First-principles data

Formula  Space group  Theory  Distance to the next valence band of its spin [eV]
tetragonal H8 K3 Mo1  I-42m  r2SCAN  1.55
monoclinic CmSeBr  P2$_1$/c  r²SCAN+rVV10  0.04
rhombohedral Br1 H2 Np1  R-3m  r²SCAN+rVV10  0.07
monoclinic Ag1 O10 P2 V2  P2$_1$/c  r²SCAN+U  0.00